Computed values

[r2SCAN+rVV10] CsScUSe5 (space group Cmcm), (010) face, outermost layer 2 Se, subsurface Cs: outer atoms move out from slab middle (Se) = -0.02 Å
[r2SCAN meta-GGA] Ca2TaN3 (space group Cmc21), (110) face, outermost layer N, subsurface CaTaN: outer atoms move out from slab middle (N) = -0.02 Å
[r2SCAN meta-GGA] Ti2Sn (space group P63/mmc), (11-20) face, outermost layer Ti2Sn, subsurface Ti2Sn: outer atoms move out from slab middle (Sn) = 0.31 Å
[r2SCAN+rVV10] Sr2PdSb2 (space group C2/m), (001) face, outermost layer Sb, subsurface Sr: outer atoms move out from slab middle (Sb) = 0.06 Å
[r2SCAN meta-GGA] LiSrBS3 (space group Pnma), (100) face, outermost layer half a plane of Li, subsurface S: outer atoms move out from slab middle (Li) = -0.40 Å
[r2SCAN meta-GGA] Mg13Al14 (space group Im-3m), (211) face, outermost layer Al, subsurface Mg2Al2: outer atoms move out from slab middle (Al) = -0.81 Å
[r2SCAN meta-GGA] rocksalt CeN, (100) face, outermost layer CeN, subsurface CeN: outer atoms move out from slab middle (Ce) = -0.03 Å, outer atoms move out from slab middle (N) = -0.17 Å
[r2SCAN meta-GGA] FeNb3S6 (space group P6322), (0001) surface, ending in half a plane of Fe over 3 S: outer atoms move out from slab middle (Fe) = -0.39 Å